Formula & Symmetry & System & Functional & Remark & Ionisation energy [eV] \\
\hline
lonsdaleite (carbon) & P6$_{3}$/mmc & (10$\bar{1}$1) facet, d$_{slab}$ = 4.8 Å, hydrogen termination & WC & - & 3.94 \\
SnGe$_{2}$Si$_{3}$P$_{6}$ & - & atomically thin sheet & PBE0@PBE & - & 6.41 \\
Ge4Se3S & - & sheet & PBEsol & - & 4.65 \\
A-type scandium oxide & - & (0001) facet, 11.1 Å thick layer & PBEsol & - & 7.03 \\
TlBiSeTe & R3m & (11$\bar{2}$0) facet, 6.5 Å thick layer & HSEsol & doubtful: the step to a band edge, which was taken from another method's bands, may not hold here & 4.57 \\
ordered SnS$_{1.5}$Se$_{0.5}$ & Pm & atomically thin sheet, 3L & LDA & doubtful & 6.38 \\
GaInAsSb & P3m1 & (11$\bar{2}$0) facet, 4.3 Å thick layer & PBEsol & - & 5.24 \\
Sn$_{2}$Ge$_{2}$SSe$_{3}$ & Pm & atomically thin sheet, 2L & PW91 & doubtful & 3.46 \\